Calculated properties

| Crystal | Symmetry | Case | Functional | Half the trace of the surface stress tensor (tensile positive) [N/m] |
|---|---|---|---|---|
| SrIrGe3 | No. 107 | (100)-oriented surface, terminated by SrIrGe3 over SrIrGe3 | r2SCAN meta-GGA | 1.3 |